DFT results

hexagonal HfS2 (space group P63/mmc), Al-for-Hf substitution by r2SCAN+rVV10 with HSE06 band edges -> zero phonon line (electron capture at charge 0) 1.47 eV, relaxation energy (electron capture at charge 0) 0.74 eV, mean phonon energy (electron capture at charge 0) 28 meV, lower bound on the Huang Rhys factor (electron capture at charge 0) 26.5, classical barrier to nonradiative capture (electron capture at charge 0) 0.18 eV, emission peak if radiative (electron capture at charge 0) 0.74 eV
2H-WS2 (space group P63/mmc), Ta-for-W substitution next to an interstitial H atom by HSE06 (remark: shallow levels aren't counted) -> only stable charge 0 e
CuAu-type In0.5Ga0.5As, Zn-for-Ga substitution next to a missing Ga atom, long-range-ordered alloy by r2SCAN (remark: Zn_Ga–v_Ga(-2) is lower with its parts further apart; the host may rearrange around Zn_Ga–v_Ga(-2); Zn_Ga–v_Ga can rearrange into a lower defect; at or just beyond a band edge in HSE06) -> transition level above valence band (-2/-3) 0.39 eV
MgZnO2 (space group Pmc21), Mg vacancy by r2SCAN with HSE06 band edges -> unpaired electrons (charge -1) 1, unpaired electrons (charge -2) 0.00
Cu2InAlS4 (space group I-42m), Cr on Cu's site, in the growth that favours it most by r2SCAN with HSE06 band edges -> formation energy with Fermi level at valence band top (charge +2) 0.80 eV, formation energy with Fermi level at valence band top (charge +1) 0.34 eV, formation energy with Fermi level at valence band top (charge 0) 1.40 eV
orthorhombic ZrNiSi (101) (space group Pnma), ZrSi termination above Zr by r2SCAN -> tensile surface stress averaged over directions -0.9 N/m
rhombohedral BiI3, interstitial Li atom, μ_i fixed by the host's decomposition phases by r2SCAN+rVV10 with HSE06 band edges (remark: further charges may be stable) -> formation energy with Fermi level in mid gap -0.07 eV
hexagonal Zr5Pb3Sb (10-10) (space group P63/mcm), Pb termination above Zr by r2SCAN -> outer atoms move out from slab middle (Pb) 0.11 Å
monoclinic Ba2Hf3O8 (space group C2/m), O self-interstitial, in the growth limit that most favours this defect by r2SCAN with HSE06 band edges (remark: further charges may be stable) -> formation energy with Fermi level at valence band top (charge 0) 1.70 eV, formation energy with Fermi level at valence band top (charge -1) 4.11 eV, formation energy with Fermi level at valence band top (charge -2) 7.22 eV
monoclinic HfO2 (space group P21/c), In-for-Hf substitution next to a Lu-for-Hf substitution by PBE0 -> binding energy (positive if they attract) (In_Hf(-1) + Lu_Hf(-1) → In_Hf–Lu_Hf(-2)) -0.16 eV
orthorhombic La7GdO12 (101) (space group I212121), La termination above LaGdO6, from the bulk band edges by r2SCAN -> electron affinity 0.56 eV
tetragonal LiTlS (space group P4/nmm), self-trapped electron polaron by r2SCAN+rVV10 (remark: no self-trapped carrier was found) -> trapping energy 0.00 eV
orthorhombic LiTbO2 (100) (space group Pnma), O termination above Li, from the bulk band edges by r2SCAN (remark: 4f levels left out) -> ionization energy 6.29 eV
tetragonal ordered BeTe0.5Se0.5 (space group I-42d), missing Te atom by r2SCAN with HSE06 band edges -> emission width at 300 K (electron capture at charge +2) 0.34 eV
ZrNi2Si2 (space group I4/mmm), (001) surface, ending in half a plane of Zr over Si by r2SCAN -> surface energy 2.32 J/m2
tetragonal CaPd2P2 (101) (space group I4/mmm), half a plane of Ca termination above Pd by r2SCAN -> surface energy 1.02 J/m2